Simulation summary

Compound, Space group, System, Functional, Remark, Result
C5Ti4W, "I4/m, tetragonal", -, r2SCAN, -, shear modulus 221 GPa; Young's modulus 530 GPa
Hg12O18RhZn5, "Cm, monoclinic", -, r2SCAN, -, net moment 0.0 μB per atom
Cu3Ga2Ge5Ni8Zn, "Amm2, orthorhombic", -, r2SCAN, -, volume 13 Å³ per atom
Au2TeCl6, C2/m, -, HSE06, -, calculated least direct gap 2.76 eV
AgCuGaBS4, P2221, (021) surface, r²SCAN+rVV10, -, surface energy 0.6 J/m²
BiGeISeTe, "R3m, rhombohedral", -, r²SCAN+D4, -, energy of formation -0.3 eV per atom
Ba4GeTe2, "I-42d, tetragonal", (001) surface plane, r²SCAN+rVV10, -, surface energy 0.6 J/m²
Al2HfO5, "Pbam, orthorhombic", -, HSE06, -, calculated least direct gap 5.19 eV; calculated band gap with spin-orbit coupling 5.19 eV
half-Heusler GePtTi, "F-43m, cubic", interstitial oxygen, r2SCAN, -, binding energy of one added O atom 0.63 eV; volume that one added O atom takes up 10.4 Å³; change of the cell's net moment with one O atom added 0.00 μB
Mg11Mo12O48, "P-1, triclinic", -, r²SCAN+U, -, energy of formation -2.3 eV per atom
Lu5Pd2Cu2, I4/mmm, (001) surface, r2SCAN, -, surface energy 1.0 J/m²
OsPt7Ru8Sc15V, "R3m, rhombohedral", (21-34) surface plane, PBEsol, -, surface energy 2.1 J/m²
Er2Hg3Na2, "I4/mmm, tetragonal", -, r²SCAN+rVV10, -, density 9.03 g/cm³; energy above competing phases 26 meV/atom; states at Fermi level 0.56 per eV per atom
PbGaF7, Imma, interstitial Ag, r2SCAN, -, volume that one added Ag atom takes up 48.7 Å³; change of the cell's net moment with one Ag atom added 0.00 μB
Ga2In3Li3Nb4O8, "P-3, trigonal", (0001) surface plane, r2SCAN, "on the In side of (0001), next to In", barrier to splitting gaseous H2 in r2SCAN 1.58 eV; transition-state energy for splitting H2 in r2SCAN 1.58 eV; energy of H2's fragments side by side in r2SCAN 1.34 eV
GeHg10S8TcTe4, "P1, triclinic", -, r²SCAN+rVV10, -, volume 27 Å³ per atom